First-principles data

## Cr2(SO4)3 (R-3), (0001)-oriented surface, terminated by Cr over 3 O
r2SCAN+U results
occupied surface-state energy relative to the VBM: 0.12 eV
energy of the lowest unoccupied surface state below the CBM: 1.33 eV
mean tensile surface stress (τ11 + τ22)/2: -0.4 N/m

## orthorhombic SrPbO3 (Pnma), (100)-oriented surface, terminated by 2 O over SrO
DFT-r2SCAN results
occupied surface-state energy relative to the VBM: 0.34 eV
mean tensile surface stress (τ11 + τ22)/2: 0.3 N/m

## C8H2Mn2O6 (R-3), (02-21)-oriented surface, terminated by half a plane of O over O, half a plane of O, C, H, Mn, HO, Mn, HC, O, C, C2O2, 2 C, MnC, C, O, CO, 2 C, 2 C, CO, O, C, MnC, 2 C, C2O2, C, O, HC, Mn, HO, Mn, H, C, 2 O, O, O, 2 O and C
r2SCAN+rVV10 results
occupied surface-state energy relative to the VBM: 0.38 eV
energy of the lowest unoccupied surface state below the CBM: 0.30 eV
mean tensile surface stress (τ11 + τ22)/2: 0.3 N/m

## Ba2HgS3 (Pnma), (100)-oriented surface, terminated by Ba over S
r2SCAN+rVV10 results
occupied surface-state energy relative to the VBM: 0.14 eV
mean tensile surface stress (τ11 + τ22)/2: 0.1 N/m

## Rb4CdBr6 (R-3c), (10-11)-oriented surface, terminated by half a plane of Cd over Br
r2SCAN+rVV10 results
occupied surface-state energy relative to the VBM: 0.99 eV
mean tensile surface stress (τ11 + τ22)/2: 0.1 N/m

## Y5Ru2O12 (C2/m), (11-2)-oriented surface, terminated by O over RuO4
DFT-r2SCAN results
occupied surface-state energy relative to the VBM: 0.48 eV
mean tensile surface stress (τ11 + τ22)/2: 2.0 N/m

## yavapaiite-type SrGe(PO4)2 (C2/m), (11-2)-oriented surface, terminated by O over O and 2 O
DFT-r2SCAN results
occupied surface-state energy relative to the VBM: 0.56 eV
energy of the lowest unoccupied surface state below the CBM: 0.29 eV
mean tensile surface stress (τ11 + τ22)/2: 1.5 N/m

## pyrochlore Lu2Ti2O7, (110)-oriented surface, terminated by half a plane of LuTi over 2 O
DFT-r2SCAN results
occupied surface-state energy relative to the VBM: 0.17 eV
mean tensile surface stress (τ11 + τ22)/2: 2.0 N/m

## C13H10CdFNO5 (P-1), (011)-oriented surface, terminated by O over 2 H
r2SCAN+rVV10 results
occupied surface-state energy relative to the VBM: 0.21 eV
mean tensile surface stress (τ11 + τ22)/2: 0.1 N/m

## BaPO3F (P21/c), (100)-oriented surface, terminated by Ba over O
DFT-r2SCAN results
occupied surface-state energy relative to the VBM: 0.13 eV
mean tensile surface stress (τ11 + τ22)/2: -0.4 N/m

## SrV3O7 (Pnma), (100) surface, ending in 2 O over O
r2SCAN+U results
occupied surface-state energy relative to the VBM: 0.34 eV
mean tensile surface stress (τ11 + τ22)/2: 0.1 N/m

## Ag3VSe2S2 (Cmm2), (010)-oriented surface, terminated by half a plane of Ag over S
r2SCAN+rVV10 results
occupied surface-state energy relative to the VBM: 0.38 eV
mean tensile surface stress (τ11 + τ22)/2: 0.4 N/m

## B6P (R-3m), (0001)-oriented surface, terminated by 3 B over P, 3 B and 3 B
DFT-r2SCAN results
occupied surface-state energy relative to the VBM: 0.87 eV
energy of the lowest unoccupied surface state below the CBM: 0.13 eV
mean tensile surface stress (τ11 + τ22)/2: -3.3 N/m

## Rb2S5 (P212121), (011)-oriented surface, terminated by half a plane of S over Rb2S2
r2SCAN+rVV10 results
occupied surface-state energy relative to the VBM: 0.15 eV
mean tensile surface stress (τ11 + τ22)/2: 0.1 N/m

## orthorhombic ZnSiN2 (Pna21), (100)-oriented surface, terminated by N over ZnSi, N and N
DFT-r2SCAN results
occupied surface-state energy relative to the VBM: 0.79 eV
energy of the lowest unoccupied surface state below the CBM: 0.59 eV
mean tensile surface stress (τ11 + τ22)/2: -1.3 N/m

## YCd4O(BO3)3 (Cm), (010)-oriented surface, terminated by O over B
DFT-r2SCAN results
occupied surface-state energy relative to the VBM: 0.90 eV
mean tensile surface stress (τ11 + τ22)/2: -0.5 N/m